{"formula": "TaSe2", "case": "2D form", "xc": "optB88-vdW", "work function φ [eV]": 5.54}
{"formula": "WReSe4", "case": "sheet", "xc": "vdW-DF2", "work function φ [eV]": 4.53}
{"formula": "NbSe2", "case": "2D form", "xc": "DFT (PBEsol)", "work function φ [eV]": 5.58}
{"formula": "NbS2", "case": "sheet, on the lattice of NbSe2", "xc": "DFT (PBE)", "work function φ [eV]": 6.14}
{"formula": "FeOCl", "case": "2D form", "xc": "DFT (PBEsol)", "work function φ [eV]": 6.32}
{"formula": "CuTe", "case": "2D form", "xc": "DFT (PBEsol)", "work function φ [eV]": 4.40}
{"formula": "WReS2Se2", "case": "2D form", "xc": "DFT-LDA", "remark": "doubtful", "work function φ [eV]": 4.43}
{"formula": "HfMoTe4", "case": "2D form, lattice fixed to that of TiMoTe4", "xc": "DFT (PBEsol)", "work function φ [eV]": 4.75}
{"formula": "ordered Hf0.5Ti0.5Se2", "case": "2D form, uniaxial ε = +1% along the shortest lattice translation", "xc": "DFT (PBE)", "work function φ [eV]": 5.31}
{"formula": "ordered PtS0.5Te0.5", "case": "2D form, uniaxial Δa/a0 = +1% at fixed transverse dimensions, with a the shortest lattice vector", "xc": "DFT (PBEsol)", "remark": "doubtful", "work function φ [eV]": 4.63}
{"formula": "IrAsI", "case": "2D form", "xc": "DFT (PBE)", "remark": "doubtful", "work function φ [eV]": 4.28}
{"formula": "Zr3VS8", "case": "2D form", "xc": "DFT (PBEsol)", "work function φ [eV]": 5.82}
{"formula": "PtSeTe", "case": "sheet, +1% biaxial strain in its plane", "xc": "PBE+SOC", "remark": "doubtful", "work function φ [eV]": 4.93}
{"formula": "HfSnS2Se2", "case": "sheet, -1.6% biaxial strain in its plane", "xc": "DFT (PBE)", "work function φ [eV]": 6.04}
{"formula": "TaNI", "case": "2D form", "xc": "DFT (PBEsol)", "work function φ [eV]": 3.79}
{"formula": "SnSeTe", "case": "sheet, +3.6% biaxial strain in its plane", "xc": "DFT (PBEsol)", "remark": "doubtful", "work function φ [eV]": 5.32}
{"formula": "Nb2CS2", "case": "2D form, uniaxial ε = +1% along the shortest lattice translation", "xc": "DFT (PBE)", "work function φ [eV]": 5.56}
{"formula": "ordered Ta0.75Nb0.25S2", "case": "2D form, under an in-plane biaxial strain of +3%", "xc": "DFT (PBEsol)", "work function φ [eV]": 6.09}
{"formula": "ordered TiS1.5Se0.5", "case": "2D form", "xc": "DFT (PBEsol)", "remark": "doubtful", "work function φ [eV]": 5.56}
{"formula": "MoSSe", "case": "2D form", "xc": "r2SCAN meta-GGA", "remark": "doubtful", "work function φ [eV]": 4.48}
{"formula": "IrRuCl6", "case": "2D form, uniaxial ε = +1% along the shortest lattice translation", "xc": "DFT (PBEsol)", "work function φ [eV]": 5.82}
{"formula": "TiSSe", "case": "2D form, uniaxially strained in-plane by -1.2%, normal to a shortest lattice vector", "xc": "DFT (PBEsol)", "remark": "doubtful", "work function φ [eV]": 5.48}
{"formula": "TaTeSe", "case": "sheet", "xc": "DFT-LDA", "work function φ [eV]": 5.35}
{"formula": "ordered FeS0.5Te0.5", "case": "2D form, εyy = +4.8%, other strain components zero, y in-plane and ⊥ shortest lattice vector", "xc": "BLYP", "remark": "doubtful", "work function φ [eV]": 4.19}
{"formula": "NbSSe", "case": "2D form", "xc": "DFT-LDA", "remark": "doubtful", "work function φ [eV]": 6.04}
{"formula": "InSc3SeTe5", "case": "2D form", "xc": "DFT (PBEsol)", "remark": "doubtful", "work function φ [eV]": 4.75}
{"formula": "Pt3Te2", "case": "2D form", "xc": "revPBE", "work function φ [eV]": 3.81}
{"formula": "Mn2AsPTe6", "case": "sheet", "xc": "DFT (PBEsol)", "remark": "doubtful", "work function φ [eV]": 4.30}
{"formula": "CoC2N2S2", "case": "sheet, +2% biaxial strain in its plane", "xc": "DFT-LDA", "work function φ [eV]": 4.74}
{"formula": "MoReSe4", "case": "sheet", "xc": "DFT (PBEsol)", "work function φ [eV]": 4.32}
{"formula": "TaTe2", "case": "sheet, on the lattice of PtTe2", "xc": "WC", "work function φ [eV]": 4.65}
{"formula": "CdC12", "case": "2D form", "xc": "DFT (PBEsol)", "work function φ [eV]": 4.32}